Relaxed structures from a DFT study of interstitial Cu at the Ga core of the 30° Shockley partial in GaP (F-43m)

They can include metastable forms and reference structures, such as a clean host or a free molecule. Learned potentials proposed many of the starting structures, and made any amorphous part.

The defect in the perfect supercell (CuGa288P288, charge +1), relaxed in r2SCAN:
577
Lattice="20.0321 -18.8864 0 20.0321 18.8864 0 0 0 15.4207" pbc="T T T"
P 20.033 -16.528 0.002
Ga 22.258 -15.743 0.003
P 15.581 -13.379 0.002
P 22.257 -13.381 0.003
Ga 17.805 -12.593 0.003
Ga 24.48 -12.598 0.005
P 11.129 -10.231 0.002
P 17.804 -10.232 0.003
P 24.481 -10.234 0.004
Ga 13.354 -9.444 0.002
Ga 20.027 -9.445 0.004
Ga 26.703 -9.449 0.01
P 13.354 -7.084 0.002
P 20.027 -7.084 0.003
P 26.715 -7.087 0.01
Ga 8.904 -6.298 0.002
Ga 15.578 -6.296 0.002
Ga 22.247 -6.292 0.008
Ga 28.938 -6.288 0.01
P 8.904 -3.937 0.002
P 15.58 -3.936 0.002
P 22.255 -3.933 0.003
P 28.938 -3.932 0.004
P 35.616 -3.935 0.003
Ga 4.454 -3.151 0.002
Ga 11.129 -3.152 0.002
Ga 17.803 -3.147 0.003
Ga 24.477 -3.14 0.008
Ga 31.166 -3.143 0.005
P 4.453 -0.79 0.002
P 11.13 -0.79 0.003
P 17.806 -0.787 0.002
P 24.483 -0.783 0.003
P 31.163 -0.785 0.003
P 37.84 -0.788 0.002
Ga 0.003 -0.002 0.003
Ga 6.678 -0.006 0.003
Ga 13.355 -0.004 0.002
Ga 20.03 0.001 0.003
Ga 26.709 0.005 0.004
Ga 33.391 0.002 0.003
P 6.678 2.356 0.003
P 13.357 2.358 0.003
P 20.032 2.361 0.002
P 26.71 2.363 0.003
P 33.388 2.361 0.002
Ga 8.904 3.139 0.004
Ga 15.582 3.145 0.003
Ga 22.257 3.149 0.002
Ga 28.936 3.15 0.003
Ga 35.614 3.147 0.002
P 8.906 5.503 0.005
P 15.583 5.506 0.003
P 22.259 5.509 0.002
P 28.936 5.508 0.002
Ga 11.132 6.289 0.004
Ga 17.809 6.294 0.003
Ga 24.485 6.296 0.002
Ga 31.162 6.295 0.002
P 11.134 8.652 0.006
P 17.81 8.655 0.003
P 24.485 8.655 0.002
Ga 13.361 9.442 0.004
Ga 20.036 9.442 0.002
Ga 26.711 9.442 0.002
P 13.361 11.803 0.005
P 20.035 11.803 0.003
P 26.711 11.802 0.002
Ga 15.588 12.592 0.004
Ga 22.262 12.589 0.002
P 22.26 14.95 0.002
Ga 17.811 15.739 0.003
Ga 18.92 -15.741 1.93
P 18.919 -13.38 1.93
P 25.597 -13.382 1.93
Ga 14.468 -12.592 1.93
Ga 21.143 -12.594 1.93
P 14.467 -10.232 1.93
P 21.142 -10.233 1.93
P 27.825 -10.235 1.93
Ga 10.017 -9.445 1.93
Ga 16.691 -9.444 1.93
Ga 23.364 -9.445 1.93
P 10.017 -7.084 1.93
P 16.691 -7.084 1.93
P 23.368 -7.084 1.93
P 30.053 -7.084 1.93
Ga 12.241 -6.298 1.93
Ga 18.913 -6.295 1.93
Ga 25.589 -6.29 1.93
Ga 32.28 -6.293 1.93
P 5.566 -3.937 1.93
P 12.242 -3.937 1.93
P 18.917 -3.935 1.93
P 25.596 -3.932 1.93
P 32.278 -3.934 1.93
Ga 7.792 -3.152 1.93
Ga 14.467 -3.15 1.93
Ga 21.14 -3.145 1.93
Ga 27.821 -3.142 1.93
Ga 34.505 -3.146 1.93
P 1.115 -0.789 1.93
P 7.791 -0.79 1.93
P 14.468 -0.789 1.93
P 21.144 -0.786 1.93
P 27.823 -0.784 1.93
P 34.502 -0.787 1.93
Ga 3.34 -0.004 1.93
Ga 10.017 -0.006 1.93
Ga 16.693 -0.001 1.93
Ga 23.367 0.004 1.93
Ga 30.05 0.003 1.93
Ga 36.729 0 1.93
P 3.339 2.357 1.93
P 10.018 2.356 1.93
P 16.695 2.359 1.93
P 23.371 2.363 1.93
P 30.049 2.362 1.93
P 36.727 2.36 1.93
Ga 5.564 3.141 1.93
Ga 12.243 3.143 1.93
Ga 18.92 3.147 1.93
Ga 25.597 3.15 1.93
Ga 32.276 3.149 1.93
P 12.245 5.505 1.93
P 18.921 5.507 1.93
P 25.598 5.509 1.93
P 32.275 5.508 1.93
Ga 7.789 6.288 1.93
Ga 14.471 6.292 1.93
Ga 21.147 6.295 1.93
Ga 27.823 6.295 1.93
P 14.472 8.654 1.93
P 21.147 8.655 1.93
P 27.823 8.655 1.93
Ga 10.018 9.441 1.93
Ga 16.699 9.442 1.93
Ga 23.373 9.442 1.93
P 16.698 11.803 1.93
P 23.373 11.802 1.93
Ga 18.925 12.59 1.93
Ga 25.599 12.588 1.93
P 18.922 14.951 1.93
Ga 21.149 15.737 1.93
Ga 26.703 -9.449 3.85
Ga 28.938 -6.288 3.85
P 20.033 -16.528 3.857
Ga 22.258 -15.743 3.857
P 15.581 -13.379 3.857
P 22.257 -13.381 3.857
Ga 17.805 -12.593 3.857
Ga 24.48 -12.598 3.855
P 11.13 -10.231 3.857
P 17.804 -10.232 3.857
P 24.481 -10.234 3.855
Ga 13.354 -9.444 3.857
Ga 20.027 -9.445 3.856
P 13.354 -7.084 3.857
P 20.027 -7.084 3.857
P 26.715 -7.087 3.85
Ga 8.904 -6.298 3.857
Ga 15.578 -6.296 3.857
Ga 22.247 -6.292 3.852
P 8.904 -3.937 3.857
P 15.58 -3.936 3.857
P 22.255 -3.933 3.857
P 28.938 -3.932 3.855
P 35.616 -3.935 3.857
Ga 4.454 -3.151 3.857
Ga 11.129 -3.152 3.857
Ga 17.803 -3.147 3.857
Ga 24.477 -3.139 3.852
Ga 31.166 -3.143 3.855
P 4.453 -0.79 3.857
P 11.13 -0.79 3.857
P 17.806 -0.787 3.857
P 24.483 -0.783 3.857
P 31.163 -0.785 3.857
P 37.84 -0.788 3.857
Ga 0.003 -0.002 3.857
Ga 6.678 -0.006 3.857
Ga 13.355 -0.004 3.857
Ga 20.03 0.001 3.857
Ga 26.709 0.005 3.856
Ga 33.391 0.002 3.857
P 6.678 2.356 3.857
P 13.357 2.358 3.857
P 20.032 2.361 3.857
P 26.71 2.363 3.857
P 33.388 2.361 3.857
Ga 8.904 3.139 3.856
Ga 15.582 3.145 3.857
Ga 22.257 3.149 3.857
Ga 28.936 3.15 3.857
Ga 35.614 3.147 3.857
P 8.906 5.502 3.855
P 15.583 5.506 3.857
P 22.259 5.509 3.857
P 28.936 5.508 3.857
Ga 11.132 6.289 3.856
Ga 17.809 6.294 3.857
Ga 24.485 6.295 3.857
Ga 31.162 6.295 3.857
P 11.134 8.652 3.854
P 17.81 8.655 3.857
P 24.485 8.655 3.857
Ga 13.361 9.442 3.856
Ga 20.036 9.442 3.857
Ga 26.711 9.442 3.857
P 13.361 11.803 3.855
P 20.035 11.803 3.857
P 26.711 11.802 3.857
Ga 15.588 12.592 3.856
Ga 22.262 12.589 3.857
P 22.26 14.95 3.857
Ga 17.811 15.739 3.857
Ga 25.562 -6.271 5.731
Ga 18.92 -15.741 5.785
P 18.918 -13.38 5.785
P 25.595 -13.384 5.782
Ga 14.468 -12.592 5.785
Ga 21.142 -12.595 5.783
P 14.467 -10.231 5.785
P 21.14 -10.233 5.784
P 27.832 -10.24 5.77
Ga 10.017 -9.445 5.785
Ga 16.691 -9.444 5.785
Ga 23.361 -9.448 5.776
P 10.017 -7.084 5.785
P 16.691 -7.084 5.785
P 23.358 -7.086 5.784
P 30.06 -7.089 5.77
Ga 12.242 -6.298 5.785
Ga 18.913 -6.295 5.784
Ga 32.286 -6.289 5.778
P 5.566 -3.937 5.785
P 12.242 -3.937 5.785
P 18.917 -3.935 5.785
P 25.596 -3.922 5.784
P 32.278 -3.932 5.782
Ga 7.792 -3.152 5.785
Ga 14.467 -3.15 5.785
Ga 21.139 -3.144 5.783
Ga 27.824 -3.137 5.776
Ga 34.507 -3.145 5.784
P 1.114 -0.789 5.785
P 7.791 -0.79 5.785
P 14.468 -0.789 5.785
P 21.144 -0.786 5.785
P 27.823 -0.782 5.784
P 34.502 -0.786 5.785
Ga 3.34 -0.005 5.785
Ga 10.017 -0.007 5.785
Ga 16.693 -0.001 5.785
Ga 23.367 0.004 5.784
Ga 30.051 0.004 5.783
Ga 36.73 0 5.785
P 3.339 2.357 5.785
P 10.019 2.356 5.783
P 16.695 2.359 5.785
P 23.371 2.363 5.785
P 30.05 2.362 5.785
P 36.727 2.36 5.785
Ga 5.564 3.139 5.784
Ga 12.245 3.141 5.784
Ga 18.92 3.147 5.785
Ga 25.597 3.15 5.785
Ga 32.276 3.149 5.785
P 12.246 5.504 5.782
P 18.921 5.507 5.785
P 25.598 5.509 5.785
P 32.275 5.508 5.785
Ga 7.788 6.282 5.778
Ga 14.473 6.291 5.784
Ga 21.147 6.295 5.785
Ga 27.823 6.295 5.785
P 14.473 8.653 5.782
P 21.147 8.655 5.785
P 27.823 8.655 5.785
Ga 10.023 9.438 5.777
Ga 16.701 9.442 5.784
Ga 23.373 9.442 5.785
P 16.699 11.803 5.783
P 23.373 11.802 5.785
Ga 18.926 12.591 5.785
Ga 25.599 12.588 5.785
P 18.922 14.951 5.785
Ga 21.149 15.737 5.785
P 20.032 -16.528 7.712
Ga 22.257 -15.745 7.712
P 15.581 -13.379 7.713
P 22.254 -13.383 7.712
Ga 17.806 -12.593 7.712
Ga 24.478 -12.604 7.707
P 11.13 -10.231 7.713
P 17.805 -10.232 7.712
P 24.465 -10.239 7.712
Ga 26.683 -9.481 7.668
Ga 13.354 -9.444 7.713
Ga 20.027 -9.444 7.711
P 13.354 -7.084 7.713
P 20.026 -7.084 7.712
P 26.694 -7.072 7.686
Ga 8.904 -6.298 7.713
Ga 15.578 -6.296 7.712
Ga 22.244 -6.29 7.709
Ga 28.962 -6.258 7.668
P 8.904 -3.937 7.713
P 15.58 -3.936 7.713
P 22.254 -3.932 7.713
P 28.937 -3.915 7.712
P 35.617 -3.934 7.712
Ga 4.454 -3.152 7.713
Ga 11.129 -3.152 7.713
Ga 17.803 -3.147 7.712
Ga 24.473 -3.138 7.709
Ga 31.171 -3.138 7.707
P 4.452 -0.79 7.712
P 11.13 -0.79 7.712
P 17.806 -0.787 7.713
P 24.483 -0.782 7.712
P 31.164 -0.782 7.712
P 37.84 -0.788 7.712
Ga 0.003 -0.003 7.712
Ga 6.678 -0.007 7.712
Ga 13.355 -0.004 7.713
Ga 20.03 0.001 7.712
Ga 26.709 0.005 7.711
Ga 33.392 0.003 7.712
P 6.678 2.356 7.712
P 13.357 2.358 7.712
P 20.032 2.361 7.713
P 26.71 2.363 7.712
P 33.389 2.362 7.712
Ga 8.905 3.133 7.711
Ga 15.583 3.144 7.713
Ga 22.258 3.149 7.712
Ga 28.937 3.149 7.712
Ga 35.615 3.148 7.712
P 8.91 5.5 7.704
P 15.584 5.506 7.712
P 22.259 5.508 7.713
P 28.936 5.508 7.713
Ga 11.138 6.282 7.712
Ga 17.81 6.294 7.713
Ga 24.485 6.295 7.713
Ga 31.162 6.295 7.713
P 11.141 8.648 7.698
P 17.81 8.655 7.712
P 24.485 8.655 7.713
Ga 13.37 9.438 7.711
Ga 20.037 9.442 7.713
Ga 26.711 9.442 7.713
P 13.364 11.8 7.704
P 20.035 11.803 7.712
P 26.711 11.802 7.713
Ga 15.595 12.593 7.711
Ga 22.262 12.589 7.713
P 22.26 14.95 7.713
Ga 17.813 15.739 7.712
Ga 18.92 -15.741 9.64
P 18.918 -13.38 9.64
P 25.586 -13.386 9.64
Ga 14.468 -12.592 9.64
Ga 21.142 -12.596 9.64
P 27.823 -10.265 9.639
P 14.467 -10.231 9.64
P 21.139 -10.234 9.64
Ga 10.017 -9.445 9.64
Ga 16.691 -9.444 9.64
Ga 23.358 -9.448 9.64
Cu 27.824 -7.871 9.639
P 10.017 -7.084 9.64
P 16.691 -7.084 9.64
P 23.351 -7.089 9.64
P 30.08 -7.072 9.639
Ga 12.242 -6.298 9.64
Ga 18.913 -6.295 9.64
Ga 25.544 -6.259 9.64
Ga 32.343 -6.272 9.641
P 5.566 -3.937 9.64
P 12.242 -3.937 9.64
P 18.917 -3.935 9.64
P 25.596 -3.915 9.64
P 32.278 -3.923 9.64
Ga 7.792 -3.152 9.64
Ga 14.467 -3.15 9.64
Ga 21.138 -3.144 9.64
Ga 27.823 -3.135 9.64
Ga 34.513 -3.142 9.64
P 1.114 -0.789 9.64
P 7.791 -0.791 9.64
P 14.468 -0.789 9.64
P 21.144 -0.785 9.64
P 27.823 -0.78 9.64
P 34.503 -0.784 9.64
Ga 3.34 -0.006 9.64
Ga 10.017 -0.007 9.64
Ga 16.693 -0.001 9.64
Ga 23.367 0.004 9.64
Ga 30.052 0.005 9.64
Ga 36.731 0.001 9.64
P 3.337 2.356 9.64
P 10.018 2.356 9.64
P 16.695 2.359 9.64
P 23.371 2.362 9.64
P 30.05 2.362 9.64
P 36.727 2.36 9.64
Ga 5.563 3.133 9.64
Ga 12.245 3.14 9.64
Ga 18.92 3.147 9.64
Ga 25.597 3.149 9.64
Ga 32.276 3.149 9.64
P 12.247 5.503 9.64
P 18.921 5.507 9.64
P 25.598 5.508 9.64
P 32.275 5.508 9.64
Ga 7.791 6.222 9.641
Ga 14.474 6.29 9.64
Ga 21.147 6.295 9.64
Ga 27.823 6.295 9.64
P 14.474 8.653 9.64
P 21.147 8.655 9.64
P 27.823 8.655 9.64
Ga 10.069 9.405 9.641
Ga 16.702 9.442 9.64
Ga 23.373 9.442 9.64
P 16.698 11.803 9.64
P 23.373 11.802 9.64
Ga 18.926 12.59 9.64
Ga 25.599 12.588 9.64
P 18.922 14.951 9.64
Ga 21.149 15.736 9.64
P 20.032 -16.528 11.568
Ga 22.257 -15.745 11.569
P 15.581 -13.379 11.568
P 22.254 -13.383 11.568
Ga 17.806 -12.593 11.568
Ga 24.478 -12.604 11.574
P 11.13 -10.231 11.568
P 17.805 -10.232 11.568
P 24.466 -10.239 11.569
Ga 26.684 -9.481 11.612
Ga 13.354 -9.444 11.568
Ga 20.027 -9.444 11.569
P 13.354 -7.084 11.568
P 20.026 -7.084 11.568
P 26.694 -7.072 11.594
Ga 8.904 -6.298 11.568
Ga 15.578 -6.296 11.568
Ga 22.245 -6.289 11.571
Ga 28.962 -6.26 11.612
P 8.904 -3.937 11.568
P 15.58 -3.936 11.568
P 22.254 -3.932 11.568
P 28.937 -3.915 11.568
P 35.617 -3.934 11.569
Ga 4.454 -3.152 11.568
Ga 11.129 -3.152 11.568
Ga 17.803 -3.147 11.568
Ga 24.473 -3.138 11.571
Ga 31.171 -3.138 11.574
P 4.452 -0.79 11.568
P 11.13 -0.79 11.568
P 17.806 -0.787 11.568
P 24.483 -0.782 11.569
P 31.164 -0.782 11.568
P 37.841 -0.788 11.568
Ga 0.003 -0.003 11.568
Ga 6.678 -0.007 11.568
Ga 13.355 -0.004 11.568
Ga 20.03 0.001 11.568
Ga 26.708 0.005 11.569
Ga 33.392 0.003 11.569
P 6.678 2.356 11.569
P 13.357 2.358 11.568
P 20.032 2.361 11.568
P 26.71 2.363 11.568
P 33.389 2.362 11.568
Ga 8.905 3.133 11.57
Ga 15.582 3.144 11.568
Ga 22.258 3.149 11.568
Ga 28.937 3.149 11.568
Ga 35.615 3.148 11.568
P 8.91 5.5 11.577
P 15.584 5.506 11.568
P 22.259 5.508 11.568
P 28.936 5.508 11.568
Ga 11.138 6.282 11.569
Ga 17.81 6.294 11.568
Ga 24.485 6.295 11.568
Ga 31.162 6.295 11.568
P 11.141 8.647 11.583
P 17.81 8.655 11.568
P 24.485 8.655 11.568
Ga 13.37 9.438 11.569
Ga 20.037 9.442 11.568
Ga 26.711 9.442 11.568
P 13.365 11.8 11.577
P 20.035 11.803 11.568
P 26.711 11.802 11.568
Ga 15.595 12.593 11.57
Ga 22.262 12.589 11.568
P 22.26 14.95 11.568
Ga 17.813 15.739 11.568
Ga 18.92 -15.741 13.496
P 18.918 -13.38 13.496
P 25.595 -13.384 13.498
Ga 14.468 -12.592 13.495
Ga 21.142 -12.595 13.497
P 14.467 -10.232 13.495
P 21.14 -10.233 13.496
P 27.832 -10.239 13.511
Ga 10.017 -9.445 13.495
Ga 16.691 -9.444 13.496
Ga 23.361 -9.449 13.504
P 10.017 -7.084 13.495
P 16.691 -7.084 13.496
P 23.359 -7.086 13.496
P 30.06 -7.089 13.511
Ga 12.242 -6.298 13.495
Ga 18.913 -6.295 13.497
Ga 32.286 -6.289 13.502
P 5.566 -3.937 13.495
P 12.242 -3.937 13.495
P 18.917 -3.935 13.496
P 25.596 -3.922 13.496
P 32.278 -3.932 13.498
Ga 7.792 -3.152 13.495
Ga 14.467 -3.15 13.495
Ga 21.139 -3.144 13.497
Ga 27.824 -3.138 13.504
Ga 34.507 -3.145 13.497
P 1.114 -0.789 13.496
P 7.791 -0.791 13.496
P 14.468 -0.789 13.495
P 21.144 -0.786 13.496
P 27.823 -0.782 13.496
P 34.502 -0.786 13.496
Ga 3.34 -0.005 13.496
Ga 10.017 -0.007 13.496
Ga 16.693 -0.001 13.495
Ga 23.367 0.004 13.497
Ga 30.051 0.004 13.497
Ga 36.73 0 13.496
P 3.339 2.357 13.496
P 10.019 2.355 13.498
P 16.694 2.359 13.496
P 23.371 2.363 13.496
P 30.049 2.362 13.496
P 36.727 2.36 13.495
Ga 5.564 3.139 13.497
Ga 12.245 3.141 13.496
Ga 18.92 3.147 13.495
Ga 25.597 3.15 13.496
Ga 32.276 3.149 13.496
P 12.246 5.504 13.498
P 18.921 5.508 13.496
P 25.598 5.508 13.495
P 32.275 5.508 13.495
Ga 7.788 6.282 13.502
Ga 14.473 6.291 13.496
Ga 21.147 6.295 13.495
Ga 27.823 6.295 13.495
P 14.473 8.653 13.498
P 21.147 8.655 13.495
P 27.823 8.655 13.495
Ga 10.023 9.438 13.504
Ga 16.701 9.442 13.496
Ga 23.373 9.442 13.495
P 16.699 11.802 13.498
P 23.373 11.802 13.495
Ga 18.926 12.591 13.496
Ga 25.599 12.588 13.495
P 18.922 14.951 13.496
Ga 21.149 15.737 13.495
Ga 25.562 -6.272 13.55
